r2SCAN+rVV10 run on bare monoclinic HfO2(001), O atom (bonded to C, and to 2 Hf of the surface) of intact adsorbed CO2, coverage 0.95 per nm² (remark: the surface is metastable, as it has a lower form) finished: d(O–C) = 1.31 Å, minimum O–Hf bond distance to the substrate = 2.28 Å, longest O–Hf(surf) bond length = 2.30 Å, Δz above the uppermost heavy atom of the adsorbate-free surface = 0.3 Å
r2SCAN+rVV10 run on amorphous SiO₂ terminated with 2.1 OSiMe3 and 2.1 OH per nm², O atom (in C2H4O; bonded to C, and to Si of the surface) of reacted MeCHO (turned into C3H7O (with CH3 from the slab, on Si)), θ = 0.69 nm⁻² (remark: one small patch, and a learned potential made the glass; the surface is metastable, as it has a lower form; other products may be lower) finished: d(O–C) = 1.44 Å, O(adsorbate)-Si(surface) bond distance = 1.64 Å, Δz above the uppermost heavy atom of the adsorbate-free surface = -0.4 Å